Crystal; System; Theory; Remark; Interatomic Ru-Cl distance in the activated complex (bond made by the reaction) [angstrom]; Ru–Cl separation at the saddle point (shortest of 3 bonds broken in the reaction) [angstrom]; Ru–Cl separation at the saddle point (longest of 3 bonds broken in the reaction) [angstrom]; Lower-bound estimate of the imaginary harmonic frequency at the transition state [cm-1]
(0001) surface of ruthenium carrying 1.0 Cl per nm² on the terrace; etch step *RuCl2 + *Cl → RuCl3(g) (the Ru is an adatom, and takes Cl from the terrace), 1.01 nm² cell; r2SCAN+rVV10; "the saddle covers only part of the step; the saddle may be that of another motion"; 3.35; 2.45; 3.55; 38